DFT results

Compound; Space group; Method; Shear modulus [GPa]; Young's modulus [GPa]; measured
RbKLi2Mn4As4; No. 8; r²SCAN; 15; 37; -
Na3YBr6; P21/c; r²SCAN; 9; 23; -
Co3Ni4Al4Si14; No. 166; r²SCAN; 55; 147; -
Tl2CuAsO4; P21; r²SCAN; 10; 25; -
FeIr4B2; No. 164; r²SCAN; 107; 287; -
CuGa2TaN4; Pmn21; r²SCAN; 69; 182; -
In4SnBi2Te; P4mm; r²SCAN+rVV10; 9; 25; -
GeSiAs; No. 12; r²SCAN+rVV10; 22; 55; -
NiSi; Pmmn; r²SCAN; 81; 212; NiSi (Pnma): Young's modulus = 132 GPa (average for polycrystalline thin film)
Hf3CuBe5; P-62m; r²SCAN; 96; 232; -
Zn2AuInS4; No. 166; r²SCAN; 25; 67; -
NbCoAl; No. 62; r²SCAN; 97; 246; -
SrY2Sc7As2S8; C2/m; r²SCAN; 57; 141; -
Co3CuGa4; No. 229; r²SCAN+rVV10; 74; 194; -
HfSnSe4; No. 26; r²SCAN+rVV10; 18; 45; -
Ti2AgC; No. 164; r²SCAN; 74; 186; -
Gd3HfO5N; No. 36; r²SCAN; 58; 145; -
ScCo7Ga16; No. 12; r²SCAN; 55; 141; -
MoOsB4; No. 187; r²SCAN; 243; 582; -
Ru2HfGa; Fm-3m; r²SCAN; 85; 224; -
Ni3CoTe8; No. 166; r²SCAN; 18; 47; -
Sr2CoNbO6; Fm-3m; r²SCAN; 116; 288; -
Ba5Sc6O14; No. 36; r²SCAN; 17; 48; -
Ni5N; Cmmm; r²SCAN; 74; 199; -
HfW2O8; C2/c; r²SCAN; 42; 105; -
ZnBeTe2; No. 115; r²SCAN+rVV10; 32; 81; -
Rb3Mo2O8; No. 12; r²SCAN+U; 12; 31; -
Y8Rh3Pd21; No. 123; r²SCAN; 58; 153; -
Ir4Si5; No. 11; r²SCAN; 108; 277; -
NdThCN; P4/nmm; r²SCAN; 88; 218; -
magnesium hafnate; No. 161; r²SCAN+U; 98; 247; -
Ta5C4N; No. 194; r²SCAN; 208; 518; -